Calculated properties

half-Heusler MgPtSb (space group F-43m), (110) surface
functional: DFT-r2SCAN
workfunction: 4.41 eV

ScTe3(001) slab (space group P21/m)
functional: vdW-DF-cx
workfunction: 5.12 eV

HfZr2Ge(100) slab (space group P42/n)
functional: DFT-PBEsol
workfunction: 3.65 eV

TaFeP(013) slab (space group Pnma), spin polarisation off
functional: r²SCAN+rVV10
workfunction: 4.39 eV

Rh3Cu(213) slab (space group I4/mmm)
functional: DFT-r2SCAN
workfunction: 4.86 eV

PtGa (space group P213), (201) surface
functional: DFT-r2SCAN
workfunction: 4.85 eV

EuSc4O6(013) slab (space group Cmcm)
functional: DFT-r2SCAN
workfunction: 3.19 eV

Nb2B(101) slab (space group I4/mcm)
functional: DFT-r2SCAN
workfunction: 3.38 eV

Fe2MnSi (space group P42/mmc), (112) surface
functional: DFT-r2SCAN
workfunction: 4.13 eV

SnNbS2(0001) slab (space group R-3m)
functional: r²SCAN+rVV10
workfunction: 6.11 eV

Co2Ni3Be4Si2(011) slab (space group Immm)
functional: DFT-r2SCAN
workfunction: 4.58 eV

Hf2Zn2GeSi(120) slab (space group Pmn21)
functional: DFT-r2SCAN
workfunction: 4.28 eV

KHf2S4(12-2) slab (space group P21/m)
functional: DFT-PBEsol
workfunction: 3.65 eV

Ti6N7 (space group R-3), (3-2-12) surface
functional: DFT-r2SCAN
workfunction: 3.37 eV

Ni2Ga3(01-11) slab (space group P-3m1), spin polarisation off
functional: DFT-r2SCAN
workfunction: 4.50 eV

Co6Pt2Si(001) slab (space group Cmcm)
functional: DFT-r2SCAN
workfunction: 4.91 eV

Ru7IrB16(120) slab (space group Pmm2)
functional: DFT-r2SCAN
workfunction: 5.27 eV

Ca6Au5 (space group Immm), (011) surface
functional: DFT-r2SCAN
workfunction: 2.73 eV

Sr2Pd2Pt(112) slab (space group Immm)
functional: DFT-r2SCAN
workfunction: 3.08 eV

Y2Ni4Ga3(021) slab (space group Cmce), spin polarisation off
functional: DFT-r2SCAN
workfunction: 3.37 eV

Ba2GaGeN(20-1) slab (space group P21/m)
functional: r²SCAN+rVV10
workfunction: 2.65 eV

Heusler Rh2MnSn (space group Fm-3m), (221) surface
functional: DFT-r2SCAN
workfunction: 4.26 eV

Mo5PtGe2(001) slab (space group I4/mcm)
functional: DFT-r2SCAN
workfunction: 4.21 eV

Ta2Co3Ga(10-12) slab (space group P63/mmc)
functional: DFT-r2SCAN
workfunction: 3.96 eV